Simulation summary

crystal & symmetry & case & theory & remark & result \\
\hline
hexagonal SnAuCu & #194 & (21$\bar{3}$0) face & r²SCAN & perhaps lowered by a distortion & specific surface energy 0.1 J m⁻² \\
double perovskite Ba2MnWO6 & Fm-3m & - & r2SCANh & - & volume 14 Å³/atom \\
cubic KSbO$_{3}$ & #227 & - & r2SCAN+rVV10 & - & calculated band gap 2.2 eV \\
orthorhombic IrBaO$_{2}$ & #63 & - & r²SCAN & - & volume 17 Å³/atom \\